Formula  System  measured  Functional  Paramagnetic gap from the DMFT optics calculation [eV]  R(633 nm) from DMFT [%]  ∫σ_DMFT(ω)dω/∫σ_band(ω)dω for ħω below 0.5 eV [%]
B2 AlCo  double counting: fixed, kelvin: 600, wavelength: 633  AlCo (Pm-3m): band gap 0 eV (metallic, no gap)  r2SCAN+DMFT at 600 K with a fixed double counting  0.0  54  88